Computed values

MgGeSb$_{2}$(001) [I$\bar{4}$2d] / r2SCAN+rVV10 (remark: may be polar) / E$_{surf}$: 0.75 J/m2
LaNbMoAl4 [I-4m2] / DFT (r2SCAN) / density: 5.51 g/cm³ / ΔE vs. competing phases: 85 meV atom⁻¹ / cohesive energy per atom: 4.70 eV per atom / total density of states (TDOS) at E$_{F}$: 0.32 per eV per atom
Co$_{10}$GeB$_{3}$ [Fm$\bar{3}$m] / DFT (r2SCAN) / cell volume per atom: 9.8 A^3/atom
Tc$_{3}$Co [Pmmn] / DFT (r2SCAN) / cell volume per atom: 13.2 A^3/atom